{"compound": "bare Ni(111)", "system": "ordered monolayer of the sulfonic acid C4H10O3S (R-SO3H → RSO3* + ½ H2, R = butyl), 4.81 molecules per nm², 1 per cell", "method": "optB88-vdW on rev-vdW-DF2 geometries", "remark": "not checked against measurements; uncertain by about 0.2 μB", "change in slab spin moment due to the molecular overlayer (ferromagnetic state) [μB per molecule]": 0.2}